Y_Mo–V_Te complex in free-standing monolayer 2H-MoTe$_2$ / rev-vdW-DF2 (remark: its spin or shape changed in this method; a lower bound, as the guest's own compounds aren't counted; not checked against measurements) / formation energy of the neutral defect (Mo-rich, Y from hcp Y) 0.98 eV / formation energy of the neutral defect (Te-rich, Y from hcp Y) 0.71 eV
Al_W–V_S complex in free-standing monolayer 2H-WS$_2$ / HSE06 (remark: a lower bound, as the guest's own compounds aren't counted; not checked against measurements) / formation energy of the neutral defect, W-rich, relative to face-centred cubic Al 3.74 eV / formation energy of the neutral defect, S-rich, relative to face-centred cubic Al 2.36 eV